| Compound | System | Theory | Remark | Quadrupole coupling C_Q of ¹⁷O [MHz] |
|---|---|---|---|---|
| low-density amorphous InGaZnO4 (5.24 g/cm³) | O atom (bonded to 1 In, 1 Ga and 1 Zn at 1.82 to 2.05 Å), defect-free, quenched sample 7 | LAK on r2SCAN geometries | such values missed their lab check; a learned potential made the glass | 4.45 |